Calculated properties

| Compound | Space group | System | Theory | Result |
|---|---|---|---|---|
| chalcopyrite magnesium germanium diarsenide | - | - | SG4 | calculated energy gap 0.71 eV |
| GaInCu₂Ag₂Sc₂ | P4̄m2 | (1+1) SL | HSE12 | atomic volume 17.1 Å^3/atom |
| InSc₃S₆ | R3 | - | DFT (r2SCAN) | atomic volume 21.5 Å^3/atom |
| Ag2SiSTe2 | Cmc21 | - | DFT (r2SCAN) | atomic volume 26.9 Å^3/atom |